We ran MACE-MPA-0 (machine-learned potential) on the In_Ti defect in TiSnS4 [I-4] (1 out of 5) and found that its substitution energy is 2.48 eV.
We ran PET-OMAD-S+D3(BJ) (machine-learned potential) on InAl2Se3 [C2/m] and found that its energy of formation is -0.52 eV/atom.
We ran rev-vdW-DF2 on the Va_Y⁰ defect (next to 1 As, 2 P and 3 Se) in Y4AsPSe2 [P2/m] (32-atom supercell, elemental reference states) (remark: doubtful: it includes the strain energy of another functional's geometry) and found that its defect formation energy is 3.00 eV.
When Mo2Ir5Pt [Amm2] is calculated with GGA-PBEsol, the density of states within about 0.4 eV of the Fermi level is 0.762 states/eV per atom and the energy of mixing from MoIr3 and MoPt3 in the P63/mmc structure is 28.60 meV/atom.
When Bi substituting for Mn in K2MnH6 [Fm-3m] (1 in 4) is calculated with r²SCAN, the lattice constant a is 8.238 Å, the mean distance from the doped site to its 6 nearest neighbours is 2.029 Å and the change in volume per atom is 3.701 %.
We ran MACE-MPA-0 (machine-learned potential) on Rb2TlBr3 [Immm] (remark: without LO-TO splitting) and found that its top optical phonon is 88 cm-1.
We ran HSE on Fe2NiSn3 [Cmmm] (remark: doubtful: the cell isn't fully relaxed) and found that its calculated band gap is 0.00 eV.
We ran PBE0 on Nb4Ir4Ga2BiSb [I-4] and found that its bulk modulus is 194 GPa.
We ran HSE on the Pt_Cu⁰ defect in YPt2Cu2 [I4/mmm] (25 atoms per supercell) and found that its density of states within about 0.4 eV of the Fermi level is 0.222 states/eV per atom.
We ran PET-OMAD-S (machine-learned potential) on the Ca_Mg⁰ defect in CaMgZn2Al2 [P-3m1] (36-atom supercell, elemental reference states) and found that its defect formation energy is -0.20 eV.
We ran LDA on Sc4Ir2Rh [R-3m] and found that its density of states within about 0.2 eV of the Fermi level is 0.555 states/eV per atom.
When the YSc2S3 (10-10) surface [P-3m1] (12.9 Å slab) is calculated with SevenNet-0 (machine-learned potential), the surface energy is 0.94 J/m2.
We ran r2SCAN+D3(BJ)-ATM on the Cu_Ir defect in L10 VIr [P4/mmm] (1 out of 16) and found that its density of states within about 0.4 eV of the Fermi level is 0.930 states/eV per atom.
We ran HSE06+D3(BJ) on a sheet of AsP [P3m1] (1 layer) (remark: doubtful) and found that its ionization energy is 6.56 eV.
When the Cd_Ag defect in Ag2ZnIn [I4/mmm] (1 out of 16) is calculated with r²SCAN, the lattice constant a is 4.145 Å, the lattice constant c is 8.352 Å, the mean distance from the doped site to its 12 nearest neighbours is 2.971 Å and the change in volume per atom is 0.905 %.
We ran GGA-PBEsol on CaAg2S2 [P-3m1] and found that its volume is 19.8 Å³/atom.